First-principles data

Mn₃MoTe₈ (space group R3̄m) by r2SCAN+rVV10 (remark: doubtful) -> ΔEf -0.3 eV/atom
CuAg₂AsTe₄ (space group I4̄) by PET-MAD-S 1.6 (machine-learned potential) -> ΔEf 0.0 eV/atom
COTe (space group R3m) by RPA@r2SCAN -> ΔEf -0.2 eV/atom
Co3FePdNi3 (space group P4mm) by SCAN+rVV10 (remark: doubtful: it includes the strain energy of another functional's geometry) -> ΔEf 0.0 eV/atom
Sr3HfGeO7 (space group I4mm) by r²SCAN -> ΔEf -3.1 eV/atom
Ta₅Zr₃Si₈ (space group Pm) by PBEsol -> ΔEf -0.7 eV/atom
Ga₅NiU (space group P4/mmm) by PET-OMat-S (machine-learned potential) (remark: not the ground state) -> ΔEf -0.3 eV/atom
Ga₄MgSr (space group P6̄m2) by PET-OMat-S (machine-learned potential) -> ΔEf -0.3 eV/atom
Zn₃Sn₂CdO₆ (space group P4mm) by r2SCAN+rVV10 -> ΔEf -1.2 eV/atom
Hf₃CN₂ (space group C2/m), C2/m ordered phase, 44% dissimilar pairs by TPSS (remark: doubtful: it includes the strain energy of another functional's geometry) -> ΔEf -1.7 eV/atom
Ta₃WTe₈ (space group P6̄m2) by LDA (remark: doubtful: it includes the strain energy of another functional's geometry) -> ΔEf -0.3 eV/atom
Fe₂MoCrAs₄ (space group Pm) by PET-OMat-S (machine-learned potential) -> ΔEf -0.2 eV/atom
V3TeSe (space group Cmcm) by rev-vdW-DF2 -> ΔEf -0.4 eV/atom
Al₄PAsSb₂ (space group I4̄2m) by PBEsol -> ΔEf -0.3 eV/atom
AlY₂BN₄ (space group P6̄m2) by SevenNet-0 (machine-learned potential) -> ΔEf -0.6 eV/atom
Nb₃B₄ (space group Immm) by SevenNet-0 (machine-learned potential) -> ΔEf -0.8 eV/atom
InCoTiSc (space group P4mm) by LDA -> ΔEf -0.4 eV/atom
HgPb₃Te₄ (space group R3̄m) by PBEsol -> ΔEf -0.3 eV/atom
YAu (space group Cmcm) by PBEsol -> ΔEf -0.9 eV/atom
TiSiP (space group P4/nmm) by HSE06 -> ΔEf -0.7 eV/atom
AlAuO₂ (space group I4̄2d) by rev-vdW-DF2 -> ΔEf -1.7 eV/atom
ZrMoNi2Si4 (space group P4mm) by LDA (remark: doubtful: it includes the strain energy of another functional's geometry) -> ΔEf -0.6 eV/atom
Ru₂Ni₃Co₃ (space group Pmmm) by PET-OMat-S (machine-learned potential) -> ΔEf 0.1 eV/atom
PtPdSi2 (space group P4/mmm) by PBEsol -> ΔEf -0.3 eV/atom